Computed values

Compound; Symmetry; System; Method; Remark; Result
Si at the coincidence interface of Mo(110) with N-terminated wurtzite AlN(000-1); -; one solute atom per 0.84 nm², matched at 6:5 surface cells, rotated by 19.5°, AlN strained by 1.4% and -0.6%; r2SCAN; "this method missed its lab check; an idealized interface, with no sites tried inside the AlN"; "ΔW_sep per solute atom (Rice-Wang), solute on the Mo fracture surface, negative for embrittlement -0.71 eV; segregation-induced change in ideal work of fracture per unit area, solute ending up on the Mo fracture surface -0.14 J/m²"
polar Pca2₁ Hf0.5Zr0.5O2 containing Sr on 3.12% of cation sites together with compensating O-site vacancies on 1.56% of O sites; -; film orientation (111), -2% biaxial strain, Zr16Hf15SrO63 simulation cell, one quasi-random structure; r2SCAN+rVV10; -; "average Bader charge of Sr 1.59 e; average Bader charge of Hf 2.72 e; average Bader charge of Zr 2.68 e; average Bader charge of O -1.35 e"
the gas-phase reaction Sc(vinyl)Cl2 → ScCl2 + vinyl; -; -; a collision-limit estimate on PBE0-D3(BJ); not checked against measurements; "log₁₀ of the upper-bound high-pressure-limit rate coefficient in s⁻¹ at 200 °C -17.8; log₁₀ of the upper-bound high-pressure-limit rate coefficient in s⁻¹ at 300 °C -11.5; log₁₀ of the upper-bound high-pressure-limit rate coefficient in s⁻¹ at 400 °C -7.0"
(0001) surface of β-Si3N4 bearing 6.0 NH2 and 6.0 NH per square nanometer; -; band of the rock of NH2 bonded to Si (7 modes per cell) at the reacting site before the step N-H* + MoF6 → N-MoF5* + HF, 1.5 nm² per periodic cell; rev-vdW-DF2; such values missed their lab check in r2SCAN+rVV10; harmonic band position averaged over modes with intensities as weights 859 cm-1
Si in place of one Ti atom 1.3 Å below the Al-terminated γ-TiAl(110) surface; -; indices of the four-atom cell; RPBE on rescaled rev-vdW-DF2 geometries; the same calculation in rev-vdW-DF2 missed its lab check on pure metals; "Si_Ti defect formation energy with chemical potentials from solid Si and solid Ti -0.14 eV; segregation energy relative to the equivalent site 4.2 Å below the surface (negative if this site is favored) -0.17 eV"
a-GaZnO (Ga:Zn = 1:5); -; "O atom (bonded to 4 Zn; 3.94 Å from the defect) at interstitial H (charge -1; as H on metal; nearest metals Zn at 1.6 Å, Zn at 1.7 Å, Zn at 3.2 Å, Zn at 3.2 Å and Zn at 3.2 Å)"; LAK on r2SCAN geometries; "such values missed their lab check; a learned potential made the glass; usually not the lowest form at this charge"; C_Q (e²qQ/h) of ¹⁷O 2.54 MHz
Cu; Fm-3m; O interstitial defect (O_i), p(H2O) = p(H2) = 1 bar, assuming no compound formation; r2SCAN; this method missed its lab check on heats of solution; "log10 of the equilibrium concentration of dissolved O in atoms per host atom at 100 °C -34.0; log10 of the equilibrium concentration of dissolved O in atoms per host atom at 400 °C -19.7; log10 of the equilibrium concentration of dissolved O in atoms per host atom at 800 °C -13.0"
dissociative attachment process e + SbH3 → H + SbH2⁻ in the gas phase; -; -; PBE0-D3(BJ)//ωB97X-D3(BJ); not checked against measurements; thermochemical onset at 0 K 1.41 eV
Sr2ZrO4 in the Ruddlesden-Popper structure; -; SG P42/ncm, stress = 0, ideal RP axes a ≤ b; LDA; the same calculation in r2SCAN+rVV10 missed its lab check; "a-axis soft-mode frequency 142 cm-1; soft-mode frequency along the b axis 142 cm-1; frequency of the soft mode polarized along c 176 cm-1; soft-mode dielectric strength normalised to the sum over all polar phonons (E ∥ a) 0.24; soft-mode fraction of the ionic dielectric constant along b 0.24; proportion of the ionic dielectric response along c arising from the soft phonon 0.32"
gas-phase reaction GaCl2(OiPr) → GaHCl2 + Me2CO; -; -; PBE0-D3(BJ); -; "absolute value of the TS imaginary frequency 623 cm-1; TS C-H bond distance (cleaving bond) 1.676 Å; TS Ga-O bond distance (cleaving bond) 1.925 Å; d(Ga-H) of the forming bond in the transition state 1.663 Å"
gaseous NiOF; -; name: fluorooxonickel; CCSD(T)//ωB97X-D3(BJ); not checked against measurements; "ionisation energy (vertical) 12.24 eV; electron affinity (vertical) 3.09 eV; AEA 3.10 eV; first VDE of the corresponding monoanion 3.21 eV"
amorphous SiO2 with 4.1 OH per nm²; -; "reaction O-[C6H15Si]* + HfCp(NMe2)3 → O-Hf(C5H5)(NMe2)2* + [C6H15Si]NMe2 (HfCp(NMe2)3 = (cyclopentadienyl)tris(dimethylamido)hafnium) at a full inhibitor layer of butyl(dimethylamino)dimethylsilane (bound by SiMe2(nBu)(NMe2) + H* → SiC6H15* + C2H7N; 2.1 per nm²), 1.45 nm² cell"; rev-vdW-DF2//r2SCAN+rVV10; "not checked against measurements; a spectator ligand has slipped on or left its metal; one patch of a glass that a learned potential made; the slab has a lower form"; ΔE, separated reactants → adsorbed products 1.94 eV
cubic BN; -; boron–nitrogen divacancy (V_B–V_N), charge -1, spin 1/2, about Cs symmetry, nucleus: B with 4 N at 1.48 to 1.60 Å, 3.04 Å from the atom with the most spin, mean of 2 alike; HSE06; in a test radical the isotropic part was over 25% off the all-electron value; "isotropic hyperfine parameter a for ¹¹B -3.53 MHz; A_dip(¹¹B) (A∥ = A_iso + 2A_dip) 0.66 MHz"
stack of amorphous Al2O3 on ZnO(11-20); -; heterointerface 2; HSE06; "one small model of the interface; this method missed its lab check"; "VBO, ZnO relative to a-Al2O3, Ev(ZnO) − Ev(a-Al2O3) 0.61 eV; conduction band offset, EC(a-Al2O3) − EC(ZnO) 2.31 eV"
amorphous GaF3; -; reaction Ga* + 3 F* + Al(CH3)3(g) → Ga vacancy + GaF2(CH3)(g) + AlF(CH3)2(g) at a top Ga atom (originally bonded to 5 F), 1.39 nm² cell; r2SCAN+rVV10; "this method missed its lab check on which materials etch; one site of one small amorphous model"; overall reaction energy per removed atom 1.49 eV
TiSi2; Fddd; native Ti interstitial (Ti_i), Ti-Si split interstitial on the Si site, lowest-energy configuration found, axes set so that a < b < c; r2SCAN + dilute-defect thermodynamics with r2SCAN vibrations; not checked against measurements; "lg cd at thermal equilibrium, 400 °C, stoichiometric material, cd per lattice site -26.8; log10 ceq (per lattice site) at 400 °C, Si-rich by 0.2 at.% -38.7; log10 ceq (per lattice site) at 400 °C, Ti-rich by 0.2 at.% -17.6"